Simulation summary

| Crystal | Space group | Functional | Result |
|---|---|---|---|
| K4Fe2O5 | P21/c, #14 | r2SCAN+U | Fe–O nearest-neighbor distance 1.83 Å; K–O nearest-neighbor distance 2.61 Å |
| defect chalcopyrite HgIn2Te4 | - | r2SCAN+rVV10 | In–Te nearest-neighbor distance 2.80 Å; Hg–Te nearest-neighbor distance 2.84 Å |